Within DFT (r2SCAN), CdSnO3 (C2/m) (-2% biaxial strain in the (001) plane) is found to have a first-shell Sn bond distance (max.) of 2.111 angstrom and an out-of-plane strain normal to (001) of 1.109 %. CaPtCdSn (Amm2) (+1.5% biaxial strain in the (010) plane) was studied in DFT (PBEsol), where its first-shell Sn bond distance (max.) equals 3.516 angstrom and its out-of-plane strain normal to (010) equals -1.363 %. Within DFT (PBEsol), SrScSn2Si2 (Amm2) (-1.5% biaxial strain in the (001) plane) is found to have a first-shell Sn bond distance (max.) of 3.622 angstrom and an out-of-plane strain normal to (001) of 1.372 %. Within DFT (PBEsol), SnS (Pnma, no. 62) (uniaxial strain ∥ [001]: -2%) is found to have a first-shell Sn bond distance (max.) of 2.693 angstrom and a mean strain normal to the load axis of 0.640 %.